DFT results

rev-vdW-DF2 gives Mo(PF3)2 on tetragonal MoSi2(112) with Si termination a shortest interfacial Mo–Si bond, adsorbate Mo to surface Si of 2.48 angstrom, a shortest bond from adsorbate Mo to surface Mo of 3.30 angstrom, a length of the Mo–P bond in the adsorbed state of 2.35 angstrom and a max. F-P bond length (adsorbate) of 1.60 angstrom.